When the V-Ir-Rh compound VIr2Rh (space group #123) is calculated with DFT (PBEsol), the density of states within about 0.2 eV of the Fermi energy is 0.538 states/eV per atom, the ⟨vF⟩ is 4.881 10⁵ m/s, the arithmetic mean of the Voigt and Reuss shear moduli is 217.7 GPa, the VRH Young's modulus is 536.3 GPa, the stiffness matrix element C11 is 556.2 GPa and the stiffness matrix element C12 is 217.3 GPa.

We ran HSE06 hybrid DFT on the Y-Zr-In-Ga compound YZrInGa (space group #99) (constrained to the ScZrInGa lattice) and found that its density of states within about 0.2 eV of the Fermi energy is 0.622 states/eV per atom.

We ran HISS on the Au-Sn compound AuSn (space group #221) and found that its density of states within about 0.2 eV of the Fermi energy is 0.351 states/eV per atom and its ⟨vF⟩ is 14.57 10⁵ m/s.

When Ba2P (barium phosphide) (space group #141) is calculated with DFT (PBEsol), the density of states within about 0.2 eV of the Fermi energy is 0.682 states/eV per atom, the arithmetic mean of the Voigt and Reuss shear moduli is 10.71 GPa, the VRH Young's modulus is 26.80 GPa, the stiffness matrix element C11 is 55.98 GPa, the stiffness matrix element C12 is 9.34 GPa and the stiffness matrix element C13 is 8.73 GPa.